Q: What does r2SCAN give for Ba2Cu3AgO4 in C2/m (+1% uniaxial strain along [010])?
A: The static permittivity is 15.6.

Q: What does Stillinger-Weber (force field) give for Zn3S2Te in I-4m2 (uniaxially strained by -1% along [001])?
A: The energy relative to the unstrained cell is 0.435 meV/atom and the uniaxial stress, positive in tension is -0.607 GPa.